Compound; Symmetry; Theory; Formation energy [eV per atom]
MgIn2Se2S2; C2; r2SCAN; -0.97